Task: estimate the MACE-MPA-0 (machine-learned potential) result for the (11-20) surface plane of rhombohedral ordered GaP0.5As0.25Sb0.25 (space group R3m) (8.0 Å thick film).
Answer: γ_surf 0.5 J/m²

Task: estimate the DFT-PBEsol result for the (010) surface of C54 TiSi2 (space group Fddd) (4.1 Å film) (remark: doubtful: it includes the strain energy of another functional's geometry).
Answer: γ_surf 2.2 J/m²

Q: What does SevenNet-l3i5 (machine-learned potential) give for the (100) surface plane of orthorhombic ordered In0.2Ga0.8As (space group Imm2) (4.1 Å thick film)?
A: The γ_surf is 0.4 J/m².

Q: What does DFT-PBEsol give for the (001) surface plane of lautite (CuAsS) (10.9 Å thick film)?
A: The γ_surf is 1.1 J/m².

Task: estimate the PW91 result for the (11-20) surface plane of wurtzite magnesium telluride (6.8 Å thick film).
Answer: γ_surf 0.3 J/m²

Task: estimate the DFT-PBEsol result for the (100) surface of ZrO2 (space group P42/nmc) (10.8 Å film).
Answer: γ_surf 1.2 J/m²
In the lab, ZrO2 (tetragonal, P42/nmc) shows a mean surface energy of 0.9 J/m² (powder, nanostructure, surface enthalpy, nanocrystalline, area from XRD crystallite size, oxide melt solution calorimetry).

Task: estimate the r²SCAN+D3(BJ)-ATM result for the (311) surface of cubic SrF2 (space group Fm-3m) (5.3 Å film).
Answer: γ_surf 1.1 J/m²
As measured, SrF2 (fluorite, Fm-3m) has a surface energy of 0.26 J/m² (controlled cleavage).

Task: estimate the WC result for the (10-10) surface of AlGa2N3 (space group P-3m1) (5.2 Å film) (remark: doubtful: it includes the strain energy of another functional's geometry).
Answer: γ_surf 2.7 J/m²

Task: estimate the DFT-PBE result for the (100) surface plane of monoclinic NbMnGe4 (space group C2/m) (12.6 Å thick film).
Answer: γ_surf 0.9 J/m²

Task: estimate the DFT-PBEsol result for the (10-10) surface plane of trigonal PtZnSn2 (space group P-3m1) (7.6 Å thick film) (remark: doubtful: it includes the strain energy of another functional's geometry).
Answer: γ_surf 0.8 J/m²

Q: What does DFT-PBE give for the (10-10) surface plane of α-manganese(II) telluride (space group P63/mmc) (14.6 Å thick film) (remark: not the ground state)?
A: The γ_surf is 0.4 J/m².

Task: estimate the DFT-PBEsol result for the (111) surface plane of Cu3Au-type TiZn3 (8.9 Å thick film).
Answer: γ_surf 1.6 J/m²

Task: estimate the PET-OMAD-S (machine-learned potential) result for the (10-10) surface plane of trigonal AuCuSb2 (space group P-3m1) (14.9 Å thick film).
Answer: γ_surf 0.5 J/m²

Task: estimate the SevenNet-0 (machine-learned potential) result for the (111) surface plane of cubic CrAu3 (space group Pm-3m) (4.7 Å thick film).
Answer: γ_surf 0.7 J/m²

Q: What does DFT-PBEsol give for the (11-20) surface plane of trigonal HgCd2S2Se (space group P3m1) (4.2 Å thick film)?
A: The γ_surf is 0.3 J/m².

Task: estimate the PET-MAD-S 1.6 (machine-learned potential) result for the (100) surface plane of tetragonal In3NAs2 (space group I-4m2) (6.1 Å thick film).
Answer: γ_surf 0.7 J/m²

Q: What does MACE-MPA-0 (machine-learned potential) give for the (0001) surface of C40 CrSi2 (space group P6222) (4.2 Å film)?
A: The γ_surf is 1.7 J/m².

Task: estimate the DFT-r2SCAN result for the (10-10) surface plane of trigonal Cd5MgS5Se (space group P31m) (18.6 Å thick film).
Answer: γ_surf 0.4 J/m²

Q: What does DFT-PBEsol give for the (11-20) surface of NiP2O6 (space group P-31m) (6.7 Å film) (remark: not the ground state)?
A: The γ_surf is 1.4 J/m².

Task: estimate the DFT-r2SCAN result for the (11-20) surface plane of trigonal AlBNP (space group P3m1) (11.1 Å thick film).
Answer: γ_surf 1.4 J/m²

Q: What does PET-OMAD-S (machine-learned potential) give for the (10-10) surface plane of NiAs-type SnCu (14.3 Å thick film)?
A: The γ_surf is 0.9 J/m².

Task: estimate the DFT-r2SCAN result for the (11-20) surface plane of hexagonal WCr2P3 (space group P-6m2) (4.7 Å thick film) (remark: doubtful).
Answer: γ_surf 2.2 J/m²

Task: estimate the DFT-PBE result for the (101) surface plane of tetragonal platinum monosulfide (9.2 Å thick film).
Answer: γ_surf 0.8 J/m²

Q: What does DFT-PBEsol give for the (10-10) surface plane of hexagonal InVC2 (space group P63mc) (14.8 Å thick film)?
A: The γ_surf is 1.7 J/m².

Q: What does MACE-MPA-0 (machine-learned potential) give for the (11-20) surface of FeCo2Ni4 (space group R-3m) (6.1 Å film)?
A: The γ_surf is 2.6 J/m².

Task: estimate the PET-OMat-S (machine-learned potential) result for the (010) surface plane of orthorhombic platinum digermanide (space group Pnnm) (15.7 Å thick film).
Answer: γ_surf 0.9 J/m²

Q: What does AM05 give for the (11-20) surface of SnGe2Se3 (space group P3m1) (8.0 Å film) (remark: doubtful: it includes the strain energy of another functional's geometry)?
A: The γ_surf is 0.2 J/m².

Task: estimate the DFT-PBE result for the (110) surface of TaAs2 (space group C2/m) (9.5 Å film).
Answer: γ_surf 1.3 J/m²

Q: What does DFT-PBE give for the (010) surface plane of monoclinic GeSiN2O (space group Cc) (8.5 Å thick film) (remark: doubtful: it includes the strain energy of another functional's geometry)?
A: The γ_surf is 1.8 J/m².

Q: What does EAM (force field) give for the (111) surface plane of cubic NiTi2 (space group Fm-3m) (13.3 Å thick film)?
A: The γ_surf is 1.2 J/m².

Task: estimate the PET-OMAD-S (machine-learned potential) result for the (110) surface plane of tetragonal TaVC2 (space group P4/mmm) (10.9 Å thick film).
Answer: γ_surf 1.4 J/m²

Task: estimate the MACE-MPA-0 (machine-learned potential) result for the (100) surface plane of orthorhombic VNbSe4 (space group Cmmm) (17.3 Å thick film).
Answer: γ_surf 0.2 J/m²